Simulation summary

Bi2 In2 K3 [Immm, #71] by r2SCAN+rVV10 -> ħω_p (intraband, unscreened) 1.76 eV, minimum Drude plasma frequency over polarization directions 0.82 eV, lowest plasmon energy 1.00 eV, interband absorption edge 2.13 eV, width of the transparency window above the plasmon 1.13 eV, solar absorptance α_s (opaque) 66 %
Ag2 Au1 Zn2 [Immm, #71] by r2SCAN -> ħω_p (intraband, unscreened) 7.90 eV, minimum Drude plasma frequency over polarization directions 7.04 eV, localized surface plasmon resonance quality factor −ε_1/ε_2 at 633 nm 1.3, solar absorptance α_s (opaque) 21 %, luminous transmittance of a 10 nm thick film 28 %, bandwidth of hyperbolic dispersion 0.00 eV
YNi4In [F-43m] by r2SCAN -> ħω_p (intraband, unscreened) 3.18 eV, lowest plasmon energy 13.86 eV, localized surface plasmon resonance quality factor −ε_1/ε_2 at 633 nm 0.47, solar absorptance α_s (opaque) 39 %, luminous transmittance of a 10 nm thick film 33 %, mean interband ε″ (800–2500 nm) 53
Y2Ni2Ir2P3 [I-4m2] by r2SCAN -> ħω_p (intraband, unscreened) 2.74 eV, minimum Drude plasma frequency over polarization directions 1.42 eV, lowest plasmon energy 19.65 eV, solar absorptance α_s (opaque) 51 %, luminous transmittance of a 10 nm thick film 27 %, bandwidth of hyperbolic dispersion 0.00 eV
C2 La2 Mo1 [Pnma, #62] by r2SCAN -> ħω_p (intraband, unscreened) 2.48 eV, minimum Drude plasma frequency over polarization directions 2.07 eV, lowest plasmon energy 12.27 eV, solar absorptance α_s (opaque) 52 %, luminous transmittance of a 10 nm thick film 37 %, bandwidth of hyperbolic dispersion 0.00 eV
Sb1 Ti1 Zn1 [P4/nmm, #129] by r2SCAN -> ħω_p (intraband, unscreened) 2.83 eV, minimum Drude plasma frequency over polarization directions 2.50 eV, lowest plasmon energy 16.25 eV, solar absorptance α_s (opaque) 52 %, luminous transmittance of a 10 nm thick film 26 %, bandwidth of hyperbolic dispersion 0.00 eV
fcc potassium by r2SCAN -> ħω_p (intraband, unscreened) 4.24 eV, lowest plasmon energy 3.78 eV, localized surface plasmon resonance quality factor −ε_1/ε_2 at 633 nm 12, solar absorptance α_s (opaque) 8 %, luminous transmittance of a 10 nm thick film 94 %, mean interband ε″ (800–2500 nm) 0.01; vs observed: K (Im-3m): plasma energy = 3.94 eV (from optical plasma edge, core polarisation neglected)
Ca3Mg2 [Fdd2] by r2SCAN -> ħω_p (intraband, unscreened) 3.85 eV, minimum Drude plasma frequency over polarization directions 3.64 eV, lowest plasmon energy 9.32 eV, localized surface plasmon resonance quality factor −ε_1/ε_2 at 633 nm 2.4, solar absorptance α_s (opaque) 19 %, luminous transmittance of a 10 nm thick film 58 %
B2 Ca3 Ge1 Pd9 [P-3m1, #164] by r2SCAN -> ħω_p (intraband, unscreened) 3.22 eV, minimum Drude plasma frequency over polarization directions 3.10 eV, lowest plasmon energy 10.56 eV, localized surface plasmon resonance quality factor −ε_1/ε_2 at 633 nm 0.03, solar absorptance α_s (opaque) 44 %, luminous transmittance of a 10 nm thick film 27 %
Sr3Pd3Zn [Cmcm] by r2SCAN -> ħω_p (intraband, unscreened) 3.20 eV, minimum Drude plasma frequency over polarization directions 2.99 eV, lowest plasmon energy 7.10 eV, localized surface plasmon resonance quality factor −ε_1/ε_2 at 633 nm 0.31, solar absorptance α_s (opaque) 42 %, luminous transmittance of a 10 nm thick film 43 %
Ga2 In7 Sr3 [Cmmm, #65] by r2SCAN -> ħω_p (intraband, unscreened) 4.22 eV, minimum Drude plasma frequency over polarization directions 3.38 eV, lowest plasmon energy 11.28 eV, localized surface plasmon resonance quality factor −ε_1/ε_2 at 633 nm 0.24, solar absorptance α_s (opaque) 35 %, luminous transmittance of a 10 nm thick film 20 %
Pt (platinum) [R-3m, #166] by r2SCAN -> ħω_p (intraband, unscreened) 7.71 eV, minimum Drude plasma frequency over polarization directions 6.60 eV, localized surface plasmon resonance quality factor −ε_1/ε_2 at 633 nm 1.1, solar absorptance α_s (opaque) 20 %, luminous transmittance of a 10 nm thick film 19 %, bandwidth of hyperbolic dispersion 0.00 eV; vs observed: Pt (Fm-3m): plasma energy = 6.6 eV (300 K, infrared Drude fit)
Ga2 In1 Pd1 [Cmcm, #63] by r2SCAN -> ħω_p (intraband, unscreened) 5.91 eV, minimum Drude plasma frequency over polarization directions 5.53 eV, lowest plasmon energy 13.63 eV, localized surface plasmon resonance quality factor −ε_1/ε_2 at 633 nm 0.52, solar absorptance α_s (opaque) 28 %, luminous transmittance of a 10 nm thick film 12 %
Y2Zn3Ge [Pmm2] by r2SCAN -> ħω_p (intraband, unscreened) 4.29 eV, minimum Drude plasma frequency over polarization directions 3.58 eV, lowest plasmon energy 13.80 eV, localized surface plasmon resonance quality factor −ε_1/ε_2 at 633 nm 0.24, solar absorptance α_s (opaque) 45 %, luminous transmittance of a 10 nm thick film 45 %
Fe1 Pd2 V1 [P4/mmm, #123] by r2SCAN -> ħω_p (intraband, unscreened) 3.61 eV, minimum Drude plasma frequency over polarization directions 3.42 eV, lowest plasmon energy 10.23 eV, localized surface plasmon resonance quality factor −ε_1/ε_2 at 633 nm 0.04, solar absorptance α_s (opaque) 37 %, luminous transmittance of a 10 nm thick film 12 %
V3Co4Zn [P4/mmm] by r2SCAN -> ħω_p (intraband, unscreened) 2.18 eV, lowest plasmon energy 15.67 eV, solar absorptance α_s (opaque) 42 %, luminous transmittance of a 10 nm thick film 13 %, bandwidth of hyperbolic dispersion 0.00 eV, mean interband ε″ (800–2500 nm) 31
Al1 Ta1 Zr1 [Imma, #74] by r2SCAN -> ħω_p (intraband, unscreened) 3.68 eV, minimum Drude plasma frequency over polarization directions 3.53 eV, lowest plasmon energy 17.37 eV, localized surface plasmon resonance quality factor −ε_1/ε_2 at 633 nm 0.04, solar absorptance α_s (opaque) 41 %, luminous transmittance of a 10 nm thick film 23 %
H8 Rh3 [Pm-3m, #221] by r2SCAN -> ħω_p (intraband, unscreened) 3.85 eV, lowest plasmon energy 21.23 eV, localized surface plasmon resonance quality factor −ε_1/ε_2 at 633 nm 0.49, solar absorptance α_s (opaque) 46 %, luminous transmittance of a 10 nm thick film 36 %, mean interband ε″ (800–2500 nm) 21
Mg8 Pd1 Rh2 [C2/m, #12] by r2SCAN -> ħω_p (intraband, unscreened) 4.97 eV, minimum Drude plasma frequency over polarization directions 4.71 eV, lowest plasmon energy 12.71 eV, localized surface plasmon resonance quality factor −ε_1/ε_2 at 633 nm 0.41, solar absorptance α_s (opaque) 34 %, luminous transmittance of a 10 nm thick film 31 %
Cu1 Ni2 Ti1 [I4/mmm, #139] by r2SCAN -> ħω_p (intraband, unscreened) 4.33 eV, minimum Drude plasma frequency over polarization directions 3.94 eV, lowest plasmon energy 13.24 eV, interband absorption edge 0.46 eV, solar absorptance α_s (opaque) 43 %, luminous transmittance of a 10 nm thick film 15 %
Hf1 Ru3 Zr2 [P4/mmm, #123] by r2SCAN -> ħω_p (intraband, unscreened) 4.52 eV, minimum Drude plasma frequency over polarization directions 4.37 eV, lowest plasmon energy 12.47 eV, solar absorptance α_s (opaque) 46 %, luminous transmittance of a 10 nm thick film 22 %, bandwidth of hyperbolic dispersion 0.00 eV
Ni12 P7 Sc2 [P-6, #174] by r2SCAN -> ħω_p (intraband, unscreened) 1.80 eV, minimum Drude plasma frequency over polarization directions 1.19 eV, lowest plasmon energy 20.56 eV, solar absorptance α_s (opaque) 46 %, luminous transmittance of a 10 nm thick film 31 %, bandwidth of hyperbolic dispersion 0.00 eV
Ga2 La6 Ru1 [P-62m, #189] by r2SCAN -> ħω_p (intraband, unscreened) 2.31 eV, lowest plasmon energy 11.66 eV, solar absorptance α_s (opaque) 38 %, luminous transmittance of a 10 nm thick film 18 %, bandwidth of hyperbolic dispersion 0.00 eV, mean interband ε″ (800–2500 nm) 47
MgHfRh2 [P4/mmm] by r2SCAN -> ħω_p (intraband, unscreened) 2.97 eV, minimum Drude plasma frequency over polarization directions 2.63 eV, lowest plasmon energy 13.31 eV, localized surface plasmon resonance quality factor −ε_1/ε_2 at 633 nm 0.33, solar absorptance α_s (opaque) 43 %, luminous transmittance of a 10 nm thick film 33 %